Simulation summary

Crystal & Space group & Case & Method & Remark & Result \\
\hline
BeSnAsP & Cc & holes & r2SCAN + spin-orbit coupling & The undoped crystal's own electrons and holes change the coefficient by 10 μV/K or more up to 10¹⁸ per cm³ at 900 K, and the second set's often at heavier doping and lower temperature too. Those values hang on the gap, and on giving electrons and holes the same relaxation time. r2SCAN usually makes a gap too narrow. HSE06 gives these bands a gap of 1.34 eV & Seebeck coefficient at 600 K (doping 1e+18 per cm³) 522 μV/K; Seebeck coefficient at 600 K (doping 1e+19 per cm³) 330 μV/K; Seebeck coefficient at 600 K (doping 1e+20 per cm³) 172 μV/K; Seebeck coefficient at 600 K (doping 1e+21 per cm³) 70 μV/K \\
InSe3 & P1 & mobile holes (h⁺) & r2SCAN + spin-orbit coupling & The undoped crystal's own electrons and holes change the coefficient by 10 μV/K or more up to 10¹⁹ per cm³ at 900 K, and the second set's often at heavier doping and lower temperature too. Those values, of which some even have their sign reversed, hang on the gap, and on giving electrons and holes the same relaxation time. r2SCAN usually makes a gap too narrow. HSE06 gives these bands a gap of 1.37 eV & Seebeck coefficient at 600 K (doping 1e+18 per cm³) 689 μV/K; Seebeck coefficient at 600 K (doping 1e+19 per cm³) 494 μV/K; Seebeck coefficient at 600 K (doping 1e+20 per cm³) 296 μV/K; Seebeck coefficient at 600 K (doping 1e+21 per cm³) 97 μV/K \\
TiScSbO6 & P-31c & conduction-band electrons & r2SCAN + spin-orbit coupling & - & Seebeck coefficient at 600 K (doping 1e+18 per cm³) -777 μV/K; Seebeck coefficient at 600 K (doping 1e+19 per cm³) -578 μV/K; Seebeck coefficient at 600 K (doping 1e+20 per cm³) -382 μV/K; Seebeck coefficient at 600 K (doping 1e+21 per cm³) -196 μV/K \\
Tl2SnO3 & Pnma & electrons & r2SCAN + spin-orbit coupling & - & Seebeck coefficient at 600 K (doping 1e+18 per cm³) -518 μV/K; Seebeck coefficient at 600 K (doping 1e+19 per cm³) -331 μV/K; Seebeck coefficient at 600 K (doping 1e+20 per cm³) -199 μV/K; Seebeck coefficient at 600 K (doping 1e+21 per cm³) -79 μV/K \\
1T-TiS2 & - & conduction-band electrons & r2SCAN + spin-orbit coupling & The undoped crystal's own electrons and holes change the coefficient by 10 μV/K or more up to 10¹⁹ per cm³ at 300 K, up to 10²⁰ at 600 K and up to 10²¹ at 900 K, and the second set's often at heavier doping and lower temperature too. Those values, of which some even have their sign reversed, hang on the gap, and on giving electrons and holes the same relaxation time. r2SCAN usually makes a gap too narrow. HSE06 gives these bands a gap of 0.57 eV & Seebeck coefficient at 600 K (doping 1e+18 per cm³) 64 μV/K; Seebeck coefficient at 600 K (doping 1e+19 per cm³) 31 μV/K; Seebeck coefficient at 600 K (doping 1e+20 per cm³) -184 μV/K; Seebeck coefficient at 600 K (doping 1e+21 per cm³) -130 μV/K \\
Ag2MgSiS4 & I-42m & electrons & r2SCAN + spin-orbit coupling & - & Seebeck coefficient at 600 K (doping 1e+18 per cm³) -411 μV/K; Seebeck coefficient at 600 K (doping 1e+19 per cm³) -220 μV/K; Seebeck coefficient at 600 K (doping 1e+20 per cm³) -75 μV/K \\
Ba2V2O7 & P-1 & electrons & HSE06 + spin-orbit coupling & The electrons are so heavy that they may hop rather than move in bands, which the calculation assumes & Seebeck coefficient at 600 K (doping 1e+18 per cm³) -811 μV/K; Seebeck coefficient at 600 K (doping 1e+19 per cm³) -612 μV/K; Seebeck coefficient at 600 K (doping 1e+20 per cm³) -414 μV/K; Seebeck coefficient at 600 K (doping 1e+21 per cm³) -220 μV/K \\
Mg2Ga2Se5 & P-3m1 & electrons & r2SCAN + spin-orbit coupling & The undoped crystal's own electrons and holes change the coefficient by 10 μV/K or more up to 10¹⁸ per cm³ at 900 K, and the second set's often at heavier doping and lower temperature too. Those values hang on the gap, and on giving electrons and holes the same relaxation time. r2SCAN usually makes a gap too narrow. HSE06 gives these bands a gap of 1.24 eV & Seebeck coefficient at 600 K (doping 1e+18 per cm³) -356 μV/K; Seebeck coefficient at 600 K (doping 1e+19 per cm³) -174 μV/K; Seebeck coefficient at 600 K (doping 1e+20 per cm³) -54 μV/K \\
Cu2Ga2SeS3 & C2 & electrons & r2SCAN + spin-orbit coupling & - & Seebeck coefficient at 600 K (doping 1e+18 per cm³) -351 μV/K; Seebeck coefficient at 600 K (doping 1e+19 per cm³) -169 μV/K; Seebeck coefficient at 600 K (doping 1e+20 per cm³) -56 μV/K \\
Ag2GeTe2Se & Cmc21 & conduction-band electrons & r2SCAN + spin-orbit coupling & The undoped crystal's own electrons and holes change the coefficient by 10 μV/K or more up to 10¹⁹ per cm³ at 600 K and up to 10²⁰ at 900 K, and the second set's often at heavier doping and lower temperature too. Those values hang on the gap, and on giving electrons and holes the same relaxation time. r2SCAN usually makes a gap too narrow. HSE06 gives these bands a gap of 0.53 eV & Seebeck coefficient at 600 K (doping 1e+18 per cm³) -135 μV/K; Seebeck coefficient at 600 K (doping 1e+19 per cm³) -161 μV/K; Seebeck coefficient at 600 K (doping 1e+20 per cm³) -138 μV/K; Seebeck coefficient at 600 K (doping 1e+21 per cm³) -73 μV/K \\
GaMg2AgTe4 & I-42m & conduction-band electrons & HSE06 + spin-orbit coupling & - & Seebeck coefficient at 600 K (doping 1e+18 per cm³) -468 μV/K; Seebeck coefficient at 600 K (doping 1e+19 per cm³) -285 μV/K; Seebeck coefficient at 600 K (doping 1e+20 per cm³) -143 μV/K; Seebeck coefficient at 600 K (doping 1e+21 per cm³) -59 μV/K \\
ordered In0.125Al0.875N & Cm & conduction-band electrons & HSE06 + spin-orbit coupling & - & Seebeck coefficient at 600 K (doping 1e+18 per cm³) -427 μV/K; Seebeck coefficient at 600 K (doping 1e+19 per cm³) -235 μV/K; Seebeck coefficient at 600 K (doping 1e+20 per cm³) -82 μV/K \\
Ca2Sb2S5 & P21/c & holes & r2SCAN + spin-orbit coupling & - & Seebeck coefficient at 600 K (doping 1e+18 per cm³) 582 μV/K; Seebeck coefficient at 600 K (doping 1e+19 per cm³) 384 μV/K; Seebeck coefficient at 600 K (doping 1e+20 per cm³) 196 μV/K; Seebeck coefficient at 600 K (doping 1e+21 per cm³) 66 μV/K \\
Au2BaSiS4 & I222 & conduction-band electrons & r2SCAN + spin-orbit coupling & - & Seebeck coefficient at 600 K (doping 1e+18 per cm³) -448 μV/K; Seebeck coefficient at 600 K (doping 1e+19 per cm³) -255 μV/K; Seebeck coefficient at 600 K (doping 1e+20 per cm³) -96 μV/K \\
Cd5TeS4 & I-4m2 & holes & HSE06 + spin-orbit coupling & - & Seebeck coefficient at 600 K (doping 1e+18 per cm³) 648 μV/K; Seebeck coefficient at 600 K (doping 1e+19 per cm³) 452 μV/K; Seebeck coefficient at 600 K (doping 1e+20 per cm³) 271 μV/K; Seebeck coefficient at 600 K (doping 1e+21 per cm³) 92 μV/K \\
PdBaAs2 & Cmcm & mobile holes (h⁺) & HSE06 + spin-orbit coupling & - & Seebeck coefficient at 600 K (doping 1e+18 per cm³) 2 μV/K; Seebeck coefficient at 600 K (doping 1e+19 per cm³) 2 μV/K; Seebeck coefficient at 600 K (doping 1e+20 per cm³) 2 μV/K; Seebeck coefficient at 600 K (doping 1e+21 per cm³) 2 μV/K \\
ordered CdGeAs0.5P1.5 & C2 & conduction-band electrons & r2SCAN + spin-orbit coupling & - & Seebeck coefficient at 600 K (doping 1e+18 per cm³) -283 μV/K; Seebeck coefficient at 600 K (doping 1e+19 per cm³) -133 μV/K; Seebeck coefficient at 600 K (doping 1e+20 per cm³) -129 μV/K \\
Sr4Sn4O11 & Pm & electrons & r2SCAN + spin-orbit coupling & The undoped crystal's own electrons and holes change the coefficient by 10 μV/K or more up to 10¹⁹ per cm³ at 600 K and up to 10¹⁹ at 900 K, and the second set's often at heavier doping and lower temperature too. Those values hang on the gap, and on giving electrons and holes the same relaxation time. r2SCAN usually makes a gap too narrow. HSE06 gives these bands a gap of 0.64 eV & Seebeck coefficient at 600 K (doping 1e+18 per cm³) -217 μV/K; Seebeck coefficient at 600 K (doping 1e+19 per cm³) -250 μV/K; Seebeck coefficient at 600 K (doping 1e+20 per cm³) -103 μV/K \\
MgPt3O6 & Cmmm & holes & HSE06 + spin-orbit coupling & - & Seebeck coefficient at 600 K (doping 1e+18 per cm³) 712 μV/K; Seebeck coefficient at 600 K (doping 1e+19 per cm³) 513 μV/K; Seebeck coefficient at 600 K (doping 1e+20 per cm³) 313 μV/K; Seebeck coefficient at 600 K (doping 1e+21 per cm³) 100 μV/K \\
ordered Mg0.5Hg0.5SiAs2 & I-4 & mobile holes (h⁺) & r2SCAN + spin-orbit coupling & The undoped crystal's own electrons and holes change the coefficient by 10 μV/K or more up to 10¹⁸ per cm³ at 900 K, and the second set's often at heavier doping and lower temperature too. Those values hang on the gap, and on giving electrons and holes the same relaxation time. r2SCAN usually makes a gap too narrow. HSE06 gives these bands a gap of 1.46 eV & Seebeck coefficient at 600 K (doping 1e+18 per cm³) 645 μV/K; Seebeck coefficient at 600 K (doping 1e+19 per cm³) 450 μV/K; Seebeck coefficient at 600 K (doping 1e+20 per cm³) 272 μV/K; Seebeck coefficient at 600 K (doping 1e+21 per cm³) 127 μV/K \\
GaSm3C & Pm-3m & mobile holes (h⁺) & r2SCAN + spin-orbit coupling & The undoped crystal's own electrons and holes change the coefficient by 10 μV/K or more up to 10²⁰ per cm³ at 300 K, up to 10²¹ at 600 K and up to 10²¹ at 900 K, and the second set's often at heavier doping and lower temperature too. Those values hang on the overlap, and on giving electrons and holes the same relaxation time. r2SCAN can close a real gap & Seebeck coefficient at 600 K (doping 1e+18 per cm³) 29 μV/K; Seebeck coefficient at 600 K (doping 1e+19 per cm³) 30 μV/K; Seebeck coefficient at 600 K (doping 1e+20 per cm³) 38 μV/K; Seebeck coefficient at 600 K (doping 1e+21 per cm³) 80 μV/K \\
SrGeV2O8 & C2/c & conduction-band electrons & HSE06 + spin-orbit coupling & - & Seebeck coefficient at 600 K (doping 1e+18 per cm³) -784 μV/K; Seebeck coefficient at 600 K (doping 1e+19 per cm³) -586 μV/K; Seebeck coefficient at 600 K (doping 1e+20 per cm³) -387 μV/K; Seebeck coefficient at 600 K (doping 1e+21 per cm³) -187 μV/K \\
Ag3SeO3F3 & R3 & conduction-band electrons & r2SCAN + spin-orbit coupling & The undoped crystal's own electrons and holes change the coefficient by 10 μV/K or more up to 10¹⁹ per cm³ at 300 K, up to 10²⁰ at 600 K and up to 10²⁰ at 900 K, and the second set's often at heavier doping and lower temperature too. Those values hang on the overlap, and on giving electrons and holes the same relaxation time. r2SCAN can close a real gap. HSE06 gives these bands a gap of 0.95 eV & Seebeck coefficient at 600 K (doping 1e+18 per cm³) -57 μV/K; Seebeck coefficient at 600 K (doping 1e+19 per cm³) -58 μV/K; Seebeck coefficient at 600 K (doping 1e+20 per cm³) -61 μV/K \\
PaCl5 & C2/c & conduction-band electrons & r2SCAN + spin-orbit coupling & The electrons are so heavy that they may hop rather than move in bands, which the calculation assumes & Seebeck coefficient at 600 K (doping 1e+18 per cm³) -798 μV/K; Seebeck coefficient at 600 K (doping 1e+19 per cm³) -599 μV/K; Seebeck coefficient at 600 K (doping 1e+20 per cm³) -400 μV/K; Seebeck coefficient at 600 K (doping 1e+21 per cm³) -196 μV/K \\